Simulation summary

[HSE06] NbRhSb in F-43m, #216: near-Fermi-level density of states (DOS, window half-width ≈ 0.2 eV) = 0.550 states/eV per atom, electron spin polarization in an energy window around E_F = 93.98 %, max. atomic spin moment m_s = 0.808 Bohr magnetons
[HISS] YCuIn in P-62m, (10-10) surface, 19.3 Å film (remark: doubtful): near-Fermi-level density of states (DOS, window half-width ≈ 0.2 eV) = 0.459 states/eV per atom
[r2SCAN+D3(BJ)] PtPd2Te3Se3 in R3, sheet, 3 layers: near-Fermi-level density of states (DOS, window half-width ≈ 0.2 eV) = 0.372 states/eV per atom
[vdW-DF-C09] VW2GeSi5 in Fmm2, (010) surface, 20.4 Å film: near-Fermi-level density of states (DOS, window half-width ≈ 0.2 eV) = 0.453 states/eV per atom
[LDA] (110)-oriented Ti4IrCu surface in P4/mmm, #123, 8.5 Å film: near-Fermi-level density of states (DOS, window half-width ≈ 0.2 eV) = 1.133 states/eV per atom
[HSE12] (100)-oriented Pt6Ni5Al surface in C2/m, #12, 19.4 Å film: near-Fermi-level density of states (DOS, window half-width ≈ 0.2 eV) = 0.200 states/eV per atom, electron spin polarization in an energy window around E_F = 0.21 %, max. atomic spin moment m_s = 1.469 Bohr magnetons
[rev-vdW-DF2] (110)-oriented Hf3SiC surface in Cmcm, #63, 13.0 Å film: near-Fermi-level density of states (DOS, window half-width ≈ 0.2 eV) = 0.561 states/eV per atom
[PBEsol] (110)-oriented MoFe4 surface in I4/m, #87, 9.0 Å film: near-Fermi-level density of states (DOS, window half-width ≈ 0.2 eV) = 0.900 states/eV per atom, electron spin polarization in an energy window around E_F = -13.62 %, max. atomic spin moment m_s = 2.568 Bohr magnetons
[PBEsol] SrPdAuAs2, (100)-oriented film, about 9 Å thick (on the ordered crystal's own axes), with Ag for the outermost Au: near-Fermi-level density of states (DOS, window half-width ≈ 0.2 eV) = 0.421 states/eV per atom
[HSE06] BaMgAgGa in R3m, #160: near-Fermi-level density of states (DOS, window half-width ≈ 0.2 eV) = 0.528 states/eV per atom, average v_F = 3.903 10⁵ m/s
[MS-PBEl] Au2Ag3 in Fdd2, (100) surface, 9.7 Å film (remark: doubtful): near-Fermi-level density of states (DOS, window half-width ≈ 0.2 eV) = 0.264 states/eV per atom
[PBEsol] (001)-oriented Ba4Sr2Ca3 surface in C2/m, #12, 9.9 Å film: near-Fermi-level density of states (DOS, window half-width ≈ 0.2 eV) = 1.524 states/eV per atom
[LDA] TiMoAl4, (001)-oriented film, about 12 Å thick ({001} on the underlying tetragonal axes), with Nb for the outermost Ti: near-Fermi-level density of states (DOS, window half-width ≈ 0.2 eV) = 0.723 states/eV per atom
[r²SCAN] Ca2Au2PSb in P3m1: near-Fermi-level density of states (DOS, window half-width ≈ 0.2 eV) = 0.073 states/eV per atom
[PBEsol] (110)-oriented HfNbMnCo surface in F-43m, #216, 8.7 Å film: near-Fermi-level density of states (DOS, window half-width ≈ 0.2 eV) = 0.907 states/eV per atom, electron spin polarization in an energy window around E_F = -3.96 %, max. atomic spin moment m_s = 0.654 Bohr magnetons
[HSE06] (0001)-oriented Pt2AuTe3 surface in P-3m1, #164, 10.2 Å film: near-Fermi-level density of states (DOS, window half-width ≈ 0.2 eV) = 0.226 states/eV per atom
[PBEsol] (11-20)-oriented Hf4AlC2Te surface in P-6m2, #187, 6.7 Å film: near-Fermi-level density of states (DOS, window half-width ≈ 0.2 eV) = 0.605 states/eV per atom
[LDA] VNi3 in Pmmn, (100) surface, 8.1 Å film: near-Fermi-level density of states (DOS, window half-width ≈ 0.2 eV) = 0.922 states/eV per atom
[HSE06] Ru2Rh2NiAl5 in P4mm, #99: near-Fermi-level density of states (DOS, window half-width ≈ 0.2 eV) = 0.230 states/eV per atom
[PBEsol] (100)-oriented MgPt5Ag2 surface in I4/mmm, #139, 7.9 Å film: near-Fermi-level density of states (DOS, window half-width ≈ 0.2 eV) = 0.849 states/eV per atom
[HSE06] HfZrGa2 in I41md, #109: near-Fermi-level density of states (DOS, window half-width ≈ 0.2 eV) = 0.358 states/eV per atom
[r²SCAN] LaRh2Zn5 in Immm, (010) surface, 7.5 Å film: near-Fermi-level density of states (DOS, window half-width ≈ 0.2 eV) = 0.462 states/eV per atom
[r2SCAN+SOC] Pd3AgCu2 in P-3m1, #164: near-Fermi-level density of states (DOS, window half-width ≈ 0.2 eV) = 0.451 states/eV per atom
[r²SCAN] (110)-oriented WIr2Al surface in P4/mmm, #123, 8.0 Å film: near-Fermi-level density of states (DOS, window half-width ≈ 0.2 eV) = 0.610 states/eV per atom